Calculated properties

DFT-PBEsol gives the (110) surface plane of CaCuBi intermetallic in F-43m (thickness t = 11.6 Å) (remark: doubtful) a workfunction of 3.40 eV.
optB88-vdW gives the (100) surface of YIrPtSi2 in P4/nmm (6.1 Å film) a workfunction of 4.55 eV.